Calculated properties

Formula & Symmetry & Case & Functional & Remark & Result \\
\hline
orthorhombic KCuNiO$_2$ & Cmcm & - & DFT-r2SCAN & - & net magnetic moment μ 0.40 μ_B/atom \\
cubic PtFe & Pm$\bar{3}$m & - & DFT-PBE & not the ground state & electronic DOS in a window of about ±0.2 eV centered on the Fermi energy 1.340 states/eV per atom; average v$_F$ 3.081 10⁵ m/s; spin polarization near the Fermi level -81.30 %; elastic stiffness constant C$_{11}$ 114.2 GPa; elastic stiffness constant C$_{12}$ 229.1 GPa; elastic stiffness constant C$_{44}$ 78.93 GPa \\
C15 NbCo2 & Fd-3m & - & LDA (VWN) & doubtful & net magnetic moment μ 0.00 μ_B/atom \\
monoclinic Bi$_4$AsO$_4$Br & C2/m & - & SevenNet-l3i5 (machine-learned potential) & - & Voigt–Reuss–Hill shear modulus 21.31 GPa; Hill-averaged Young's modulus 54.02 GPa \\
orthorhombic MoZrS$_4$ & Cmmm & - & TPSS & - & electronic DOS in a window of about ±0.2 eV centered on the Fermi energy 0.772 states/eV per atom \\
tetragonal Mo$_6$PtAl & P$\bar{4}$m2 & - & DFT-PBE & - & calculated E$_{gap}$ 0.00 eV \\
triclinic NaNiSi$_3$O$_8$ & P$\bar{1}$ & - & PBE+U & - & ΔH$_f$ -2.67 eV atom⁻¹ \\
CdHgPBr & Pmm2 & - & DFT-PBEsol & - & unit-cell parameter a 4.433 angstrom; cell length b 4.455 angstrom; cell length c 5.908 angstrom; D$_{calc}$ 6.033 g/cm^3; average nearest-neighbor distance ⟨d$_{NN}$⟩ 2.532 angstrom; distance from bromine to the closest atom in its first coordination shell 2.785 angstrom \\
monoclinic ordered GeS$_{0.5}$Se$_{0.25}$Te$_{0.25}$ & Cm & uniaxial [001] strain of -1.5% & DFT-PBEsol & - & unit-cell parameter a 13.57 angstrom; cell length b 3.924 angstrom; cell length c 6.610 angstrom; D$_{calc}$ 5.344 g/cm^3; average nearest-neighbor distance ⟨d$_{NN}$⟩ 2.564 angstrom; distance from germanium to the closest atom in its first coordination shell 2.447 angstrom \\
trigonal Ga$_2$CS & P3m1 & - & DFT-PBEsol & - & reciprocal of the direction-averaged inverse hole effective mass 0.290 m_0 \\
CaPbSn2O6 & P4/mmm & - & HSE06@PBE & - & calculated E$_{gap}$ 3.41 eV \\
trigonal ordered Hf$_{0.5}$Ti$_{0.5}$S$_2$ & P$\bar{3}$m1 & uniaxial [0001] strain of +1.2% & PBE+D3(BJ) & doubtful: the gap is so narrow that the bands may be inverted & reciprocal of the direction-averaged inverse hole effective mass 0.552 m_0 \\